Computed values

Task: estimate the PBEsol result for a tin dopant on a phosphorus site in Al3PSb2 in #8 (1 of 5 replaced).
Answer: lattice parameter a 7.302 Å, lattice parameter b 12.63 Å, lattice parameter c 4.236 Å, average nearest-neighbor distance at the 4-coordinate dopant site 2.637 Å and lattice volume change on a per-atom basis 2.418 %

Q: What does MACE-MPA-0 (machine-learned potential) give for NaLaZr2O6 in #121?
A: The E_f is -3.27 eV/atom.